{"compound": "CaCuO₂", "space_group": "P4/mmm, No. 123", "system": "at 20 GPa", "method": "PBE", "ab-plane ρ × λ [10⁻¹⁶ Ω m²]": 11.50, "bulk resistivity × MFP, c direction [10⁻¹⁶ Ω m²]": 406.1}
{"compound": "fcc Ca", "space_group": "Fm-3m", "system": "-1.5% biaxial strain in the (001) plane", "method": "PBEsol", "ab-plane ρ × λ [10⁻¹⁶ Ω m²]": 11.93, "bulk resistivity × MFP, c direction [10⁻¹⁶ Ω m²]": 12.47, "E_strain [meV atom⁻¹]": 1.116, "mean in-plane stress σ∥ (positive = tensile) [GPa]": -0.306}
{"compound": "ditantalum boride (Ta₂B)", "space_group": "P3̄m1, No. 164", "system": "on the lattice of Ta2C", "method": "PBEsol", "ab-plane ρ × λ [10⁻¹⁶ Ω m²]": 7.710, "bulk resistivity × MFP, c direction [10⁻¹⁶ Ω m²]": 12.67}
{"compound": "TaAl₂", "space_group": "I4/mmm, No. 139", "method": "r2SCAN", "ab-plane ρ × λ [10⁻¹⁶ Ω m²]": 9.051, "bulk resistivity × MFP, c direction [10⁻¹⁶ Ω m²]": 7.565}
{"compound": "4H-Ag", "space_group": "P63/mmc", "system": "at 2.5 GPa", "method": "PBEsol", "ab-plane ρ × λ [10⁻¹⁶ Ω m²]": 8.356, "bulk resistivity × MFP, c direction [10⁻¹⁶ Ω m²]": 8.664}
{"compound": "purple plague (AuAl2)", "space_group": "Fm-3m", "system": "+2% biaxial strain in the (001) plane", "method": "r2SCAN", "ab-plane ρ × λ [10⁻¹⁶ Ω m²]": 10.14, "bulk resistivity × MFP, c direction [10⁻¹⁶ Ω m²]": 10.92, "E_strain [meV atom⁻¹]": 5.910, "mean in-plane stress σ∥ (positive = tensile) [GPa]": 2.662}
{"compound": "MoTaCN", "space_group": "P4/mmm", "method": "PBEsol", "ab-plane ρ × λ [10⁻¹⁶ Ω m²]": 4.436, "bulk resistivity × MFP, c direction [10⁻¹⁶ Ω m²]": 9.473}
{"compound": "Nb₂B", "space_group": "P3̄m1, No. 164", "system": "on the lattice of Nb2C", "method": "r2SCAN", "ab-plane ρ × λ [10⁻¹⁶ Ω m²]": 8.340, "bulk resistivity × MFP, c direction [10⁻¹⁶ Ω m²]": 15.57}
{"compound": "LiAg", "space_group": "P6̄m2, No. 187", "system": "on the lattice of LiPt", "method": "PBE", "ab-plane ρ × λ [10⁻¹⁶ Ω m²]": 7.915, "bulk resistivity × MFP, c direction [10⁻¹⁶ Ω m²]": 9.943}
{"compound": "CsCl-type ruthenium aluminide", "system": "-1.5% biaxial strain in the (111) plane", "method": "r2SCAN", "ab-plane ρ × λ [10⁻¹⁶ Ω m²]": 5.404, "bulk resistivity × MFP, c direction [10⁻¹⁶ Ω m²]": 5.653, "E_strain [meV atom⁻¹]": 8.566, "mean in-plane stress σ∥ (positive = tensile) [GPa]": -7.030}
{"compound": "NbSiC₂", "space_group": "P3m1, No. 156", "method": "PBEsol", "ab-plane ρ × λ [10⁻¹⁶ Ω m²]": 12.17, "bulk resistivity × MFP, c direction [10⁻¹⁶ Ω m²]": 7.816, "νH": 0.309, "longitudinal wave velocity of the polycrystalline aggregate [km/s]": 7.990, "aggregate shear-wave velocity VS [km/s]": 4.200, "Debye temperature (elastic) [K]": 608.1}
{"compound": "cubic lanthanum dihydride", "system": "+1% biaxial strain in the (001) plane", "method": "r2SCAN", "ab-plane ρ × λ [10⁻¹⁶ Ω m²]": 17.62, "bulk resistivity × MFP, c direction [10⁻¹⁶ Ω m²]": 16.98, "E_strain [meV atom⁻¹]": 0.822, "mean in-plane stress σ∥ (positive = tensile) [GPa]": 0.884}
{"compound": "beta-cobalt aluminide", "system": "+2.25% biaxial strain in the (111) plane", "method": "PBEsol", "ab-plane ρ × λ [10⁻¹⁶ Ω m²]": 16.81, "bulk resistivity × MFP, c direction [10⁻¹⁶ Ω m²]": 17.15, "E_strain [meV atom⁻¹]": 15.21, "mean in-plane stress σ∥ (positive = tensile) [GPa]": 9.202}
{"compound": "Hf₂ZrC₂N", "space_group": "P3m1, No. 156", "method": "PBEsol", "ab-plane ρ × λ [10⁻¹⁶ Ω m²]": 13.28, "bulk resistivity × MFP, c direction [10⁻¹⁶ Ω m²]": 22.02, "νH": 0.195, "longitudinal wave velocity of the polycrystalline aggregate [km/s]": 6.812, "aggregate shear-wave velocity VS [km/s]": 4.194, "Debye temperature (elastic) [K]": 599.5}
{"compound": "rock-salt TaC", "space_group": "Fm-3m", "system": "+3.6% uniaxial strain along [001], other dimensions held", "method": "r2SCAN", "ab-plane ρ × λ [10⁻¹⁶ Ω m²]": 7.077, "bulk resistivity × MFP, c direction [10⁻¹⁶ Ω m²]": 7.463, "E_strain [meV atom⁻¹]": 27.88, "applied uniaxial stress (σ > 0 for tension) [GPa]": 21.62}
{"compound": "molybdenum (Mo)", "system": "+3% uniaxial strain along [111]", "method": "revPBE", "ab-plane ρ × λ [10⁻¹⁶ Ω m²]": 6.303, "bulk resistivity × MFP, c direction [10⁻¹⁶ Ω m²]": 6.138, "E_strain [meV atom⁻¹]": 10.77, "applied uniaxial stress (σ > 0 for tension) [GPa]": 6.473}
{"compound": "WHfC2", "space_group": "P-6m2", "method": "PBEsol", "ab-plane ρ × λ [10⁻¹⁶ Ω m²]": 9.057, "bulk resistivity × MFP, c direction [10⁻¹⁶ Ω m²]": 13.62}
{"compound": "hcp magnesium", "system": "at 8 GPa", "method": "RPBE", "ab-plane ρ × λ [10⁻¹⁶ Ω m²]": 10.55, "bulk resistivity × MFP, c direction [10⁻¹⁶ Ω m²]": 9.051}
{"compound": "Ti2CN", "space_group": "R-3m", "method": "PBEsol", "ab-plane ρ × λ [10⁻¹⁶ Ω m²]": 8.407, "bulk resistivity × MFP, c direction [10⁻¹⁶ Ω m²]": 8.659}
{"compound": "Ta₃Ru₂Ti", "space_group": "P4/mmm, No. 123", "method": "PBEsol", "ab-plane ρ × λ [10⁻¹⁶ Ω m²]": 12.21, "bulk resistivity × MFP, c direction [10⁻¹⁶ Ω m²]": 22.25, "νH": 0.371}
{"compound": "TiAl", "space_group": "I41/amd", "method": "PBEsol", "ab-plane ρ × λ [10⁻¹⁶ Ω m²]": 25.89, "bulk resistivity × MFP, c direction [10⁻¹⁶ Ω m²]": 17.84}
{"compound": "D022-TiGa3", "space_group": "I4/mmm", "system": "+1% biaxial strain in the (001) plane", "method": "PBEsol", "ab-plane ρ × λ [10⁻¹⁶ Ω m²]": 14.08, "bulk resistivity × MFP, c direction [10⁻¹⁶ Ω m²]": 15.15, "E_strain [meV atom⁻¹]": 2.609, "mean in-plane stress σ∥ (positive = tensile) [GPa]": 2.565}
{"compound": "NaCl-type scandium monosulfide", "system": "+2% biaxial strain in the (111) plane", "method": "RPBE", "ab-plane ρ × λ [10⁻¹⁶ Ω m²]": 9.164, "bulk resistivity × MFP, c direction [10⁻¹⁶ Ω m²]": 9.210, "E_strain [meV atom⁻¹]": 5.820, "mean in-plane stress σ∥ (positive = tensile) [GPa]": 2.581}
{"compound": "NiAgIr₂", "space_group": "P4/mmm, No. 123", "system": "on the lattice of NiAgCu2", "method": "r2SCAN", "ab-plane ρ × λ [10⁻¹⁶ Ω m²]": 4.599, "bulk resistivity × MFP, c direction [10⁻¹⁶ Ω m²]": 5.218}